Calculated properties

| Compound | Space group | System | Theory | Remark | Result |
|---|---|---|---|---|---|
| Ba₃Cr₂S₆ | R3̄c, rhombohedral | sulfur-site antimony, 1 out of 24 | r2SCAN+rVV10 | not the ground state | theoretical largest E_g near the Fermi energy 0.671 eV; theoretical ε(lowest unoccupied) − ε(highest occupied) 0.671 eV |
| Ca₂Pd₂Au₃ | C2/m, monoclinic | (001) surface plane, 19.2-Å-thick slab | OFR2 | - | density of states within about 0.2 eV of the Fermi energy 0.340 states/eV per atom |
| V₂AlC MAX phase | P6₃/mmc, hexagonal | carbon-site bromine, 1 out of 8 | PBEsol | - | energy of substitution 5.49 eV |
| MgPtNiAl | F4̄3m, cubic | (110) surface plane, 17.0-Å-thick slab | HSE06 | - | theoretical bandgap energy 0.00 eV |
| Ca₂Ni₄CuGe₃ | P4̄m2, tetragonal | neutral nickel vacancy (site 1 of 3), simulation box of 30 atoms | r²SCAN | - | average outward relaxation of the first-neighbor shell around the defect -0.088 Å; greatest distance moved by any host atom 0.170 Å |
| WMoSSe3 | R3m | F substituting for S, 1 in 4 | rVV10 | doubtful | total magnetic moment per cell 1 Bohr magnetons; largest single-site spin moment (m_max) 0.273 Bohr magnetons |
| SrPtNiGa2 | P4/nmm | - | MS1 | - | density of states within about 0.4 eV of the Fermi energy 0.506 states/eV per atom |
| W₂Cu₃Pt₉Ni₂ | Fmm2, orthorhombic | - | PBEsol | - | theoretical bandgap energy 0.00 eV |
| HfZrGa2 | I41md | (110) surface, 4.1 Å film | TM | - | density of states within about 0.2 eV of the Fermi energy 1.043 states/eV per atom |
| ordered Y₃Ta₀.₅Nb₀.₅O₇ | C2/m, monoclinic | neutral oxygen vacancy (site 2 of 5), 44-atom cell, chemical potentials of the pure elements | SevenNet-l3i5 (machine-learned potential) | - | E_form 5.07 eV |
| ordered Cd₀.₂Hg₀.₈Se₀.₄Te₀.₆ | I4̄m2, tetragonal | - | PBEsol | - | bulk modulus B_0 45 GPa |
| MnCo3Al4 | P4/mmm | neutral Mn-on-Co antisite (site 1 of 2), 32-atom cell, from the pure elements | MACE-MPA-0 (machine-learned potential) | - | E_form 0.71 eV |